Computed values

a free-standing (210) slab of antipolar orthorhombic (Pbca) HfO2 with 8 cation layers (indexed on a 10.0 × 5.2 × 5.0 Å cell, with 6 H2O taken up on each face per 73 Å² cell) was studied in r2SCAN+rVV10 (remark: the same calculation in HSE06 missed its lab check; sensitive to the arrangement of H; the k-mesh can miss a band edge), where its ionisation energy (from the bulk band edge, mean of both faces) equals 6.38 eV.
a free-standing (010)-cut slab of Pbca TiO2 (brookite) containing 6 layers of metal atoms (indexed on a 9.2 × 5.4 × 5.1 Å cell, with 2 HF taken up on each face per 47 Å² cell) was studied in one-shot HSE06 on r2SCAN+rVV10 orbitals and geometries (remark: this method missed its lab check; sensitive to the arrangement of H; the k-mesh can miss a band edge), where its ionisation energy (from the bulk band edge, face with the higher vacuum level) equals 8.95 eV and its ionisation energy (from the bulk band edge, face with the lower vacuum level) equals 8.57 eV.